Simulation summary

Q: What does transition-state theory on optB88-vdW//r²SCAN+rVV10 give for the reaction EtSH → C2H5S* + H* (by C-H scission; EtSH = ethanethiol) on clean tungsten (110) surface (1.13 nm² supercell, gas pressure 10 Pa) (remark: r2SCAN+rVV10 missed its lab check on sticking probabilities; with estimated vibrations)?
A: The log10 of the rate constant from the adsorbed state in s⁻¹ at 250 °C is 6.2.

Task: estimate the HSE06 ΔSCF on r²SCAN+rVV10 geometries result for a Cl atom (bonded to Ta; Cl-Ta 2.27 Å; one of 3 alike) of gaseous tantalum pentachloride (TaCl5) (gas phase, single molecule) (remark: its lab check passed, but lacked some of these elements).
Answer: Cl 2p3/2 BE (vs. E_vac, one-point calibration to experiment) 206.28 eV and Cl 2p3/2 core-electron binding energy shift (ΔCEBE) relative to Cl bound to H in an isolated HCl molecule -1.11 eV

Task: estimate the ωB97M-V//ωB97X-D3(BJ) result for the product complex of the gas-phase reaction Hf(N(CH3)2)4 + Si(OH)(NH2)3 → Hf(OSi(NH2)3)(N(CH3)2)3 + HN(CH3)2 (singlet; second reactant: a molecular model of a silanol on nitride; surface modeled: silicon nitride) (remark: not checked against measurements).
Answer: 298 K enthalpy referenced to the isolated reactants -177.3 kJ mol⁻¹

Q: What does HISS give for interstitial Co in zinc-blende SiGe [F-43m] (an ordered alloy, net spin 2 μB at charge +1 and 3 μB at charge 0) (remark: such barriers missed their lab check, and real ones can be far lower)?
A: The classical electron capture barrier at charge +1 from the configuration coordinate diagram is 0.11 eV and the electron capture barrier from Marcus theory (initial charge state +1) is 0.09 eV.

Q: What does PBEsol on HSE06 geometries give for a vacancy of Ge next to a vacancy of Ge in diamond-cubic Ge [Fd-3m] (at the measured lattice, charge -2, spin 1, about C2h symmetry, nucleus: Ge with 4 Ge at 2.45 to 2.46 Å, 6.19 Å from the atom with the most spin, mean of 4 alike) (remark: the ground state is unsure; probably depends on the cell's size; the isotropic part lacks core polarization)?
A: The isotropic ⁷³Ge hyperfine constant is -2.74 MHz and the b(⁷³Ge) (hyperfine tensor with A∥ = a + 2b) is -0.16 MHz.

Q: What does r²SCAN+rVV10 give for one Ru atom on free-standing 1L 1H-MoS₂ with a 21.8°-misoriented 5-7 tilt boundary with Mo-Mo bonds (transition state for permeation through the layer) (remark: the spin state depends on the k-mesh)?
A: The atomic moment of ruthenium by Hirshfeld analysis is 0.15 μ_B and the total magnetization is 2 μ_B.

Task: estimate the harmonic transition-state theory on optB88-vdW//rev-vdW-DF2 result for the reaction Ti(CH3C(CH2)CH3)CpCl2* → TiCpCl2* + CH3C(CH2)CH3* on Al-terminated Al3Ti(110) (remark: the same calculation in rev-vdW-DF2 missed its lab check on barriers; the barrier may be far too high, as the path may not begin at the reactant's lowest pose).
Answer: lg(k_fwd/s⁻¹) at 200 °C 9.8, lg(k_fwd/s⁻¹) at 300 °C 10.6, lg(k_fwd/s⁻¹) at 400 °C 11.2 and common logarithm of the rate constant of the back reaction in s⁻¹ per site, at 300 °C and unit coverages 1.4

Q: What does r²SCAN+rVV10//rev-vdW-DF2 give for bond scission in SiHN(C(CH₃)(NCH(CH₃)₂))(CH(CH₃)₂)* giving iPr-amd* + SiH* on NiSi(111) with mixed Ni/Si termination (iPr-amd: N,N'-diisopropylacetamidinate) (remark: the same calculation in rev-vdW-DF2 missed its lab check; the surface itself rearranges; the saddle has no imaginary mode on a rigid slab)?
A: The activation energy from the adsorbed reactant is 0.50 eV.

Task: estimate the rev-vdW-DF2 on r²SCAN+rVV10 geometries result for one H2O molecule on free-standing monolayer h-BN with a triangular nine-atom hole (six B and three N) whose 9 rim atoms each carry one H (remark: r2SCAN+rVV10 missed its lab check on the few such cases measured).
Answer: adsorption energy (in its physisorption well on the way in, negative if bound) -0.480 eV, energy in the potential well inside the pore with respect to the isolated gas species -0.49 eV and adsorption energy (in its physisorption well on the way out, negative if bound) -0.400 eV

Q: What does RPBE//rev-vdW-DF2 give for CHCOH adsorbed on Ru(10-15) (remark: the same calculation in rev-vdW-DF2 missed its lab check on binding energies)?
A: The harmonic free energy of adsorption at 10 Pa and 200 °C is -1.55 eV, the harmonic free energy of adsorption at 10 Pa and 300 °C is -1.27 eV and the harmonic free energy of adsorption at 10 Pa and 400 °C is -1.00 eV.

Q: What does CCSD(T)//ωB97X-D3(BJ) give for the gas-phase dissociative electron attachment e⁻ + GaH2Me → GaHMe⁻ + H (remark: not checked against measurements)?
A: The Eth (thermochemical, 0 K) is 2.38 eV.

Q: What does rev-vdW-DF2 give for Zn(iPr)2 adsorbed on bare Cu(111) (intact molecule, surface coverage 0.67 nm^-2) (remark: at best metastable, as a reacted form is lower in r2SCAN+rVV10)?
A: The minimum Zn-Cu distance between adsorbate Zn and surface Cu is 2.50 angstrom.

Q: What does HSE06 ΔSCF on r²SCAN+rVV10 geometries give for an N atom (bonded to H, N and C) of gaseous tert-butylhydrazine (tBuNHNH2) (gas phase, single molecule)?
A: The N 1s BE (vs. E_vac, one-point calibration to experiment) is 405.18 eV and the N 1s core-level shift with respect to N bound to 3 H atoms in gaseous NH₃ is -0.34 eV.

Task: estimate the DFT-HSE06 result for As at the Si position neighboring a native O interstitial in α-quartz SiO₂ (charge 0, spin 1/2, about C1 symmetry, nucleus: O with 1 Si at 1.61 Å and 1 As at 1.75 Å, 2.4 Å from the atom with the most spin).
Answer: Np↑ − Np↓ in the atom's PAW sphere 0.028 electrons

Q: What does ωB97M-V/SMD//B3LYP-D4 with no outer waters give for the aqueous species Cu(CH₄N₂O)(H₂O)₅²⁺ (octahedral, doublet, ligand bound by 1 carbonyl O; ligand, in any protonation state: urea)?
A: The Wiberg bond order from Cu to the ligand's carbonyl O is 0.24, the minimum Cu–water Wiberg bond order is 0.06 and the greatest Cu–Ow Wiberg index among the water ligands is 0.17.

Q: What does PBE0-D3(BJ)//ωB97X-D3(BJ) give for the reactant complex of the gas-phase insertion MoOF4 + SiCl2 → MoO(SiCl2F)F3 (singlet) (remark: not checked against measurements)?
A: The 298 K enthalpy referenced to the isolated reactants is -32.6 kJ mol⁻¹.